First-principles data

We ran PBEsol on CaTiPb2O6 (P4mm) (+1.5% biaxial strain in the (001) plane) and found that its hole mass (harmonic mean over directions) is 0.760 m_e, its energy relative to the unstrained cell is 1.925 meV/atom and its mean in-plane stress, positive in tension is 1.387 GPa.

When tetragonal TiNbO4 (I-4m2, no. 119) is calculated with TPSS, the density of states within about 0.2 eV of the Fermi level is 0.531 states/eV per atom, the spin polarisation near the Fermi level is 72.71 % and the largest spin moment on one atom is 0.461 μB.

When triclinic C10H6S2 (P-1, no. 2) (at 3 gigapascals) is calculated with M05-2X, the theoretical band gap is 5.33 eV.

When triclinic C14H10Br4FeS9 (P-1, no. 2) is calculated with BEEF-vdW, the largest spin moment on one atom is 3.681 μB.

We ran PBEsol on orthorhombic Ti2Mo5Co (Pmmm, no. 47) and found that its lattice constant a is 3.112 Å, its lattice constant b is 4.368 Å, its lattice constant c is 8.634 Å, its density is 8.977 g/cm³, its mean distance to the nearest neighbour is 2.617 Å and its shortest distance from Co to its first shell of neighbours is 2.590 Å.

We ran PBEsol on V5RhZn2 (P-4m2) and found that its volume is 13.0 Å³/atom.

When trigonal LaIrSbO6 (P312, no. 149) is calculated with r2SCAN, the volume is 14.0 Å³/atom.

We ran vdW-DF3-opt1 on cubic Ca6Al2O (Fm-3m, no. 225) and found that its theoretical band gap is 0.00 eV.

When orthorhombic ordered Hf0.5Zr0.5V3Ge2 (Amm2, no. 38) (+2.4% equibiaxial strain in (001)) is calculated with PBEsol, the volume is 15.5 Å³/atom.

We ran PBEsol on In2MnZnF6 (Fm-3m) (-3% uniaxial strain along [110], other dimensions held) and found that its mean distance to the nearest neighbour is 2.199 Å, its shortest distance from Zn to its first shell of neighbours is 2.021 Å and its longest distance from Zn to its first shell of neighbours is 2.053 Å.

When orthorhombic CeGa (Cmcm, no. 63) (+2% (001) biaxial strain, out-of-plane dimension fixed) is calculated with PBEsol, the mean distance to the nearest neighbour is 2.847 Å, the shortest distance from Ga to its first shell of neighbours is 2.596 Å and the longest distance from Ga to its first shell of neighbours is 2.596 Å.

We ran PET-OMat-S (machine-learned potential) on orthorhombic TiNbCo5Ni (Pmm2, no. 25) and found that its bulk modulus is 201 GPa.